{"formula": "monoclinic HfO2", "sg": "P21/c", "case": "Nb on Hf's site next to a vacancy of O, on the O site with 4 Hf neighbours at a mean 2.20 Å, net spin 2 μB at charge -1 and 1 μB at charge -2", "xc": "r²SCAN", "remark": "the host also self-traps holes; such energies were too low in their lab check", "Eem^vert (h⁺ capture, initial q = -2) [eV]": 3.75}
{"formula": "Sn-substituted rutile TiO2 (1 Sn_Ti per 8-f.u. cell)", "case": "(001) film at +2% biaxial strain, space group P1, the ideal rutile cell's axes a ≤ b, single domain at 0 K and fixed strain", "xc": "PBEsol", "remark": "the same calculation in r2SCAN+rVV10 missed its lab check; functionals disagree on whether it's polar; the cell is polar, so this may be a frozen ferroelectric's response; undoped rutile TiO2 comes out much too soft", "out-of-plane dielectric constant between fields of ±1 MV/cm": 179, "out-of-plane induced polarization at 1 MV/cm (stiffer sense) [μC/cm²]": 14.00, "stored energy density at an out-of-plane field of 1 MV/cm in the stiffer direction [J/cm³]": 6.60}